crystal  symmetry  system  functional  DOS near E$_F$ (about ±0.2 eV) [states/eV per atom]  mean Fermi velocity ⟨v$_F$⟩ [10⁵ m/s]
MgGa  #12  +1.6% uniaxial strain along [001], other dimensions held  DFT-LDA  0.392  10.41